r2SCAN+rVV10 gives AuBO₃ (C2/c) a magnetization M of 0.0 Bohr magnetons per atom.
PBE predicts that rock-salt YS (Fm3̄m) has a magnetization M of 0.0 Bohr magnetons per atom.
PBEsol gives ErCuHg2 (F-43m) (remark: 4f moments left out) a magnetization M of 0.0 Bohr magnetons per atom.
r²SCAN predicts that Sc5Ga7O18 (P31m) has a magnetization M of 0.0 Bohr magnetons per atom.
r²SCAN predicts that SrCuC (C2/m) has a magnetization M of 0.0 Bohr magnetons per atom.
r²SCAN gives Mg₂ZnCl₆ (I4̄2d) a magnetization M of 0.0 Bohr magnetons per atom.
r2SCAN+rVV10 gives K₂HoCl₅ (Pnma) (remark: 4f moments left out) a magnetization M of 0.0 Bohr magnetons per atom.
PBEsol gives cristobalite-type PON (I2₁2₁2₁) a magnetization M of 0.0 Bohr magnetons per atom.
r²SCAN predicts that KAlF₄ (P4/mbm) has a magnetization M of 0.0 Bohr magnetons per atom.
r²SCAN gives LiAlSe₂ (Pna2₁) a magnetization M of 0.0 Bohr magnetons per atom.
PBE predicts that CsSrGe₂ (Pmmn) has a magnetization M of 0.0 Bohr magnetons per atom.
r²SCAN predicts that Mg₂HfTa₆O₁₁ (P3̄m1) has a magnetization M of 0.0 Bohr magnetons per atom.
r²SCAN gives NiGeSb (Pca21) a magnetization M of 0.0 Bohr magnetons per atom.
r²SCAN predicts that ThOs₂B₂ (Fddd) has a magnetization M of 0.0 Bohr magnetons per atom.
r²SCAN predicts that chalcopyrite-type CuPN₂ has a magnetization M of 0.0 Bohr magnetons per atom.
r2SCAN+rVV10 gives NiAs-type PdSb a magnetization M of 0.0 Bohr magnetons per atom.
r²SCAN gives HfZrO₂ (Cm) a magnetization M of 0.0 Bohr magnetons per atom.
rev-vdW-DF2 gives Ac₂SbI₂ (P3̄m1) a magnetization M of 0.0 Bohr magnetons per atom.
r²SCAN predicts that Ba3O(CO4) (Pnma) has a magnetization M of 0.0 Bohr magnetons per atom.
r²SCAN predicts that CaMgSi₂O₆ (P1) has a magnetization M of 0.0 Bohr magnetons per atom.
r2SCAN+rVV10 gives CsBaInSe3 (Cmcm) a magnetization M of 0.0 Bohr magnetons per atom.
r²SCAN predicts that Gd2Pt6H (R3m) has a magnetization M of 1.6 Bohr magnetons per atom.
r²SCAN predicts that CdSb₂S₄ (C2/m) has a magnetization M of 0.0 Bohr magnetons per atom.
PBE gives Hf₂Be₂I (P6̄m2) a magnetization M of 0.0 Bohr magnetons per atom.
r²SCAN gives LaInSi (Imma) a magnetization M of 0.0 Bohr magnetons per atom.
PBE predicts that KLiIr₄Si₄ (P4/mmm) has a magnetization M of 0.0 Bohr magnetons per atom.
r²SCAN gives BaSc₄Au₃Sb (P4/nmm) a magnetization M of 0.0 Bohr magnetons per atom.
r²SCAN gives PtBe (P2₁3) a magnetization M of 0.0 Bohr magnetons per atom.
r²SCAN gives YZnAsO (P4/nmm) a magnetization M of 0.0 Bohr magnetons per atom.
r²SCAN gives Mg3IrPd2 (Cmmm) a magnetization M of 0.0 Bohr magnetons per atom.
r²SCAN predicts that K₂Na₂WO₅ (C2/c) has a magnetization M of 0.0 Bohr magnetons per atom.
r²SCAN predicts that AlPa₂GeTe₂ (P4̄m2) has a magnetization M of 0.0 Bohr magnetons per atom.